Calculated properties

transition-state theory on HSE06-D3(BJ)//r²SCAN+rVV10 run on Si(100)-(2×1), with one F on each dimer atom, etch step (*Si)2(*SiF)SnF + HF(g) → (*Si)(*SiF)SnF2 + *SiH (HF breaking the Sn-Si back bond; Sn in place of the reacting Si atom), 1.18 nm² cell (remark: r2SCAN+rVV10 missed its lab check on barriers) finished: log₁₀ of the barrier-crossing rate (s⁻¹ per free site) from the gas phase at 25 °C and 1 Torr = -16.9, log₁₀ of the barrier-crossing rate (s⁻¹ per free site) from the gas phase at 250 °C and 1 Torr = -8.4, log₁₀ of the barrier-crossing rate (s⁻¹ per free site) from the gas phase at 600 °C and 1 Torr = -3.8, log10 of the rate constant in s⁻¹ for reaction from the adsorbed state at 25 °C = -15.3, log10 of the rate constant in s⁻¹ for reaction from the adsorbed state at 250 °C = -3.2, log10 of the rate constant in s⁻¹ for reaction from the adsorbed state at 600 °C = 3.3
transition-state theory on rev-vdW-DF2//r²SCAN+rVV10 run on Si(001)-(2×1) with all other surface sites capped by H, reaction Si3H8(g) → Si2H5* + SiH3* (dissociative adsorption) at neighbouring atoms of two dimers in one row (bare Ge and bare Ge), A = 2.36 nm² per surface cell (remark: r2SCAN+rVV10 missed its lab check on barriers) finished: log10 r (r in s⁻¹ per free site), from the gas phase at 1 Torr and 400 °C = 2.1, log10 r (r in s⁻¹ per free site), from the gas phase at 1 Torr and 600 °C = 1.7, log10 r (r in s⁻¹ per free site), from the gas phase at 1 Torr and 800 °C = 1.4, log10 r (r in s⁻¹ per free site), from the gas phase at 1 Torr and 1000 °C = 1.3, log10 of the rate constant in s⁻¹ from the adsorbed state at 400 °C = 9.0, log10 of the rate constant in s⁻¹ from the adsorbed state at 600 °C = 9.5
transition-state theory on HSE06-D3(BJ)//r²SCAN+rVV10 with a CCSD(T) cluster correction run on (101) surface of α-cristobalite SiO2 with a single-silanol density of 4.9 nm⁻², etch step (*O)SiF3 + H2O(g) → *OH + SiF3(OH)(g) (H2O breaking the last Si-O back bond), simulation cell of 1.63 nm² (remark: r2SCAN+rVV10 missed its lab check on barriers) finished: log₁₀ of the barrier-crossing rate (s⁻¹ per free site) from the gas phase at 25 °C and 1 Torr = -14.3, log₁₀ of the barrier-crossing rate (s⁻¹ per free site) from the gas phase at 250 °C and 1 Torr = -7.7, log₁₀ of the barrier-crossing rate (s⁻¹ per free site) from the gas phase at 600 °C and 1 Torr = -4.1, log10 of the rate constant in s⁻¹ for reaction from the adsorbed state at 25 °C = -11.3, log10 of the rate constant in s⁻¹ for reaction from the adsorbed state at 250 °C = -1.4, log10 of the rate constant in s⁻¹ for reaction from the adsorbed state at 600 °C = 3.8
transition-state theory on RPBE//r²SCAN+rVV10 run on Ge(100)-(2×1), with one H on each dimer atom, etch step (*Ge)2(*GeH)GeH + MeOH(g) → (*Ge)2(*GeH)Ge(OCH3) + H2(g) (MeOH replacing H), 1.28 nm² cell (remark: r2SCAN+rVV10 missed its lab check on barriers) finished: log₁₀ of the barrier-crossing rate (s⁻¹ per free site) from the gas phase at 25 °C and 1 Torr = -28.6, log₁₀ of the barrier-crossing rate (s⁻¹ per free site) from the gas phase at 250 °C and 1 Torr = -15.5, log₁₀ of the barrier-crossing rate (s⁻¹ per free site) from the gas phase at 600 °C and 1 Torr = -8.3